DFT results

1. PtCo3Rh [R3m], (11-20)-oriented surface, 6.5 Å film: DFT-PBEsol density of states within about 0.2 eV of the Fermi level 1.272 states/eV per atom, spin polarisation near the Fermi level -33.15 %, largest spin moment on one atom 1.962 μB
2. Mo8W2Ta [C2/m]: PET-MAD-S 1.6 (machine-learned potential) formation energy -0.05 eV/atom
3. Al3CuPt2 [P-4m2]: r²SCAN+rVV10 density of states within about 0.4 eV of the Fermi level 0.369 states/eV per atom
4. Pb3TeO4I2 [Amm2], (010)-oriented surface, 8.6 Å film: DFT-HSE06 electron affinity 4.52 eV
5. spinel zinc aluminum selenide: GAM bulk modulus 57 GPa; vs lab value: ZnAl2Se4 (defect chalcopyrite, I-4): bulk modulus = 43.7 GPa (second-order Birch-Murnaghan fit, high-pressure X-ray diffraction)
6. MoZnF6 [C2/m], nanosheet, 2 layers: rVV10 ionization energy 6.37 eV
7. Ga3Rh2Sr2 [C2/m], Cu_{Rh}, 1 in 8: SevenNet-0 (machine-learned potential) (remark: doubtful: it relaxed to a cell whose proportions differ from the given one's by over 8%) substitution energy 1.11 eV
8. blue gold (In2Au): DFT-r2SCAN lattice constant a 6.575 Å; vs lab value: a = 6.502 Å (fluorite)
9. CoGeTe [Pbca]: PBEsol+DMFT largest lasting moment of a d shell in the paramagnet 0.040 μB, largest instantaneous moment of a d shell 1.286 μB
10. TaVMo, (100) film, about 8 Å thick (on the ordered crystal's own axes), with Ti for the outermost V: DFT-r2SCAN density of states within about 0.2 eV of the Fermi level 0.879 states/eV per atom
11. 6H-zinc(II) sulfide, Ni_{Zn} (site 2 of 3), 1 in 18: DFT-r2SCAN (remark: doubtful: the run may have ended in a false, metastable or unconverged electronic or spin state) mean distance from the doped site to its 4 nearest neighbours 2.274 Å
12. lapieite (NiCuSbS3), (010)-oriented surface, 11.1 Å film: DFT-HSE06 electron affinity 4.46 eV
13. Al2CuAgSe4 [I-42m], (100)-oriented surface, 8.4 Å film: MS0 ionization energy 5.66 eV
14. MgY3Sc3Se8 [R-3m], neutral C interstitial, 30-atom cell: DFT-r2SCAN largest shift of a host atom 1.351 Å
15. MnScSi [P4/nmm], (100)-oriented surface, 9.4 Å film: SevenNet-l3i5 (machine-learned potential) surface energy 1.90 J/m2
16. Ru3Ag2Cu2 [P-1]: optB88-vdW density of states within about 0.4 eV of the Fermi level 0.890 states/eV per atom
17. Bi3AsS6 [Cmc21]: DFT-r2SCAN formation energy -0.30 eV/atom
18. GaIn2Te2Se [Imm2], (100)-oriented surface, 4.2 Å film: DFT-r2SCAN work function 4.92 eV
19. GaRhLi2 [F-43m]: DFT-PBEsol (remark: doubtful: two programs disagree under PBEsol) refractive index at 193 nm 1.192
20. Ti6AsPO [Cm]: DFT-r2SCAN mean distance from As to its 8 nearest neighbours 2.593 Å, mean distance from P to its 8 nearest neighbours 2.521 Å
21. SnGeSi4N8 [Pm], V_{Si}× (site 1 of 4), 28-atom cell: GFN1-xTB (tight binding) (remark: doubtful: the cell, or its vacuum, may be too small for this result) calculated widest gap near the Fermi level 1.822 eV, calculated gap between filled and empty levels 0.059 eV
22. Cu2CdIn2Se5 [Cm]: DFT-r2SCAN formation energy -0.59 eV/atom
23. PbCuSm [Cmc21]: DFT-PBEsol volume 23.3 Å³/atom
24. VTi3C2N2 [Cm], B_{i}×, 32-atom cell: DFT-r2SCAN largest shift of a host atom 0.379 Å